formula	case	theory	remark	mean ICOHP of the intact back bonds to N before the modification (surface Ga bonded to 1 Cl of the added atoms) [eV]	mean ICOHP of the intact back bonds to N after the modification (surface Ga bonded to 1 Cl of the added atoms) [eV]
initially bare GaN(10-10), after adsorbing 8.1 Cl per nm²	0.99 nm² cell	r²SCAN+rVV10	a rebuilt layer, which a real surface needn't reach; from a provisional projection	-6.15	-6.13